DFT results

Formula, Space group, Theory, Electronic DOS in a window of about ±0.2 eV centered on the Fermi energy [states/eV per atom], Mean Fermi speed [10⁵ m/s]
rhombohedral TaWCSi, No. 160, r2SCAN meta-GGA, 0.694, 4.373